Computed values

| Compound | Space group | Method | Result |
|---|---|---|---|
| In3AlAs4 | No. 215 | r²SCAN+rVV10 | average self-force constant of In 136 N/m; average self-force constant of Al 144 N/m; average self-force constant of As 158 N/m |
| Gd5Pb3 | No. 193 | r²SCAN | average self-force constant of Gd 75 N/m; average self-force constant of Pb 88 N/m |
| La6WO12 | R-3 | r²SCAN | average self-force constant of La 201 N/m; average self-force constant of W 490 N/m; average self-force constant of O 149 N/m |
| NaBO2 | No. 167 | r²SCAN | average self-force constant of Na 48 N/m; average self-force constant of B 664 N/m; average self-force constant of O 394 N/m |